Q: What does B3LYP-D4/C-PCM give for the third transition state in the aqueous cleavage of the Sn-O bond of Sn(OH)3-OGa(OH)2(H2O) (a cluster model of an oxide of In, Ga, Zn or Sn, such as IGZO or ITO) by HF with H3O⁺ (3 further explicit waters, etchant at 1 mol/L, its parts already together, a path on which the metal first binds the new group; at this point: Sn-O breaks)?
A: The Sn–O distance to the leaving group is 2.903 Å and the magnitude of the imaginary frequency ν‡ is 80 cm-1.

Q: What does B3LYP-D4/C-PCM give for the first intermediate in the aqueous cleavage of the Sn-O bond of Sn(OH)3-OZn(OH)(H2O)2 (a cluster model of an oxide of In, Ga, Zn or Sn, such as IGZO or ITO) by oxalic acid (3 further explicit waters, etchant at 1 mol/L, a path on which the metal first binds the new group; at this point: with the bond whole and a new group other than water on the metal)?
A: The Sn–O distance to the leaving group is 2.058 Å.